Q: What does GGA-PBE give for rhombohedral BTO (P = 5 GPa)?
A: The min. optical phonon freq. at Γ (imag. as negative) is 174.9 cm^-1, the average ε∞ is 5.922, the directionally averaged long-wavelength refractive index is 2.434 and the birefringence (ne − no) is -0.097.
Experiment gives BaTiO3 (P4mm) at ambient pressure an electronic permittivity of 5.4 and a size of the birefringence of 0.07 (single crystal). Experiment gives BaTiO3 (perovskite) at ambient pressure a refractive index of 2.4 (single crystal, n0).

Task: estimate the MACE-MPA-0 (machine-learned potential) result for titanium monosilicide (#65) ([010] axis strained uniaxially by +2%).
Answer: min. optical phonon freq. at Γ (imag. as negative) 135.8 cm^-1

Q: What does GGA-PBEsol give for Y2ScInN4 (Cm) (+1% biaxial strain in the (001) plane)?
A: The min. optical phonon freq. at Γ (imag. as negative) is 98.77 cm^-1.

Q: What does MACE-MPA-0 (machine-learned potential) give for MgLiP (#62)?
A: The min. optical phonon freq. at Γ (imag. as negative) is 107.4 cm^-1.

Q: What does GGA-PBEsol give for K2AuAs (#63) (+1% (001) biaxial strain)?
A: The min. optical phonon freq. at Γ (imag. as negative) is 43.61 cm^-1.

Task: estimate the PET-OMat-S (machine-learned potential) result for Ti2W2CN (I-4m2).
Answer: min. optical phonon freq. at Γ (imag. as negative) 79.43 cm^-1

Q: What does DFT-LDA give for mercuric sulfate (#216)?
A: The min. optical phonon freq. at Γ (imag. as negative) is -159.6 cm^-1.

Q: What does MACE-MPA-0 (machine-learned potential) give for CoCuSn (P63/mmc)?
A: The min. optical phonon freq. at Γ (imag. as negative) is 29.23 cm^-1.